PBE0-D3(BJ)/SMD//B3LYP-D4 run on the aqueous oxidation of the Si-Si bond of SiF3-SiH2F (a cluster model of silicon) by H2O2, 3 further explicit waters, etchant at 1 mol/L, multistep oxidation (remark: this method missed its lab check; the change with temperature is unreliable) finished: per-bond log10 TST rate (rate in s⁻¹) for 1 M etchant at T = 80 °C = 7.3
HISS run on monoclinic ZrO2 in P21/c, Pt on Zr's site, net spin 0 μB at charge 0 and 1 μB at charge -1 (remark: one charge is never the lowest (negative U); such values missed their lab check) finished: Eem for electron capture at q = 0 (vertical, if radiative) = 0.72 eV, E_opt (vertical), electron photoionization to the conduction band from charge -1 = 3.98 eV